Within DD-r²SCAN, interstitial Ta in monoclinic HfO2 (space group P21/c) (net spin 1 μB at charge +4 and 0 μB at charge +3) (remark: the spin is unsure; an unsure charge correction; such barriers missed their lab check, and real ones can be far lower) is found to have a ΔEb for electron capture, q = +4 (classical, from potential energy curves along the configuration coordinate) of 1.75 eV and an Eb (Marcus), electron capture, q = +4 of 1.47 eV.
Within HISS, a Si_{i}-Sn_{Si} pair in Si-I (net spin 1 μB at charge +1 and 0 μB at charge 0, in a metastable form at charge +1) (remark: one charge is never the lowest (negative U); it has rearranged away from the named sites; the pair isn't bound at some charges; one vibration describes it poorly; from an extrapolated curve; such barriers missed their lab check, and real ones can be far lower) is found to have a height of the crossing point above the initial-state minimum in the configuration coordinate diagram, hole capture at q = 0 of 0.43 eV.
Within HSE, a N_{i} center in beta-Si3N4 (net spin 0 μB at charge +1 and 1 μB at charge 0) (remark: such barriers missed their lab check, and real ones can be far lower) is found to have a height of the crossing point above the initial-state minimum in the configuration coordinate diagram, hole capture at q = 0 of 0.01 eV and a hole capture barrier from Marcus theory (initial charge state 0) of 0.00 eV.
Within DD-r²SCAN, a H_{i}-Ge_{Ga} pair in α-GaN (net spin 1 μB at charge +1 and 0 μB at charge 0, in a metastable form at charge 0) (remark: one charge is never the lowest (negative U); the pair isn't bound at some charges; from an extrapolated curve; such barriers missed their lab check, and real ones can be far lower) is found to have a ΔEb for electron capture, q = +1 (classical, from potential energy curves along the configuration coordinate) of 0.00 eV.
A Ti_{i} center in 4H-SiC (net spin 1 μB at charge +3 and 2 μB at charge +2) was studied in r²SCAN (remark: the carrier changes its orbital on the way; from an extrapolated curve; such barriers missed their lab check, and real ones can be far lower), where its ΔEb for electron capture, q = +3 (classical, from potential energy curves along the configuration coordinate) equals 2.37 eV and its height of the crossing point above the initial-state minimum in the configuration coordinate diagram, hole capture at q = +2 equals 0.00 eV.
A S_{O} center in monoclinic indium gallium zinc oxide InGaZnO4 (space group No. 10) (with its cations ordered, on the O site with 1 Ga + 3 In neighbours at a mean 2.15 Å, net spin 0 μB at charge +6 and 1 μB at charge +5, in a metastable form at charge +6) was studied in HSE (remark: it has rearranged away from the named sites; the same atoms are lower as another defect; one charge is never the lowest (negative U); an unsure charge correction; the carrier changes its orbital on the way; from an extrapolated curve; such barriers missed their lab check, and real ones can be far lower), where its ΔEb for electron capture, q = +6 (classical, from potential energy curves along the configuration coordinate) equals 0.00 eV, its Eb (Marcus), electron capture, q = +6 equals 0.01 eV and its hole capture barrier from Marcus theory (initial charge state +5) equals 0.05 eV.